Computed values

At the DD-PBE0 on HSE06 geometries level, a Zn-on-Si substitution in zinc-blende SiGe [F4̄3m, #216] (an ordered alloy, charge -1, spin 1/2, about Cs symmetry, nucleus: Si with 4 Ge at 2.40 to 2.41 Å, 6.05 Å from the atom with the most spin, mean of 2 alike) (remark: probably depends on the cell's size; the isotropic part lacks core polarization) shows a Fermi-contact hyperfine coupling a for silicon-29 of -8.04 MHz and an anisotropic ²⁹Si hyperfine constant b (A∥ = a + 2b) of -3.88 MHz.
At the DD-PBE0 on HSE06 geometries level, an Os-on-Si substitution in beta-Si₃N₄ (charge +2, spin 1, about Cs symmetry, nucleus: Si with 4 N at 1.71 to 1.79 Å, 3.1 Å from the atom with the most spin, mean of 2 alike) (remark: the ground state is unsure; the isotropic part lacks core polarization) shows a Fermi-contact hyperfine coupling a for silicon-29 of -6.36 MHz and an anisotropic ²⁹Si hyperfine constant b (A∥ = a + 2b) of -0.97 MHz.
According to PBEsol on HSE06 geometries, a Hf-on-Si substitution neighboring a S-on-O substitution in alpha-quartz SiO₂ (charge +3, spin 1/2, about C1 symmetry, nucleus: Si with 3 O at 1.59 Å and 1 S at 2.34 Å, 2.34 Å from the atom with the most spin) (remark: the isotropic part lacks core polarization) has a Fermi-contact hyperfine coupling a for silicon-29 of 19.4 MHz and an anisotropic ²⁹Si hyperfine constant b (A∥ = a + 2b) of 0.54 MHz.
At the r2SCAN on HSE06 geometries level, In on a lattice site neighboring interstitial Co in Si (charge 0, spin 1, about C3v symmetry, nucleus: Si with 4 Si at 2.36 to 2.39 Å and 1 Co at 2.73 Å, 2.73 Å from the atom with the most spin, mean of 3 alike) (remark: the isotropic part lacks core polarization) shows a Fermi-contact hyperfine coupling a for silicon-29 of -7.69 MHz and an anisotropic ²⁹Si hyperfine constant b (A∥ = a + 2b) of 0.81 MHz.